First-principles data

* orthorhombic Mo1 Nb3 W2 in Imma: DFT-r2SCAN ρ × λ (worst axis) 8.64 ×10⁻¹⁶ Ω m²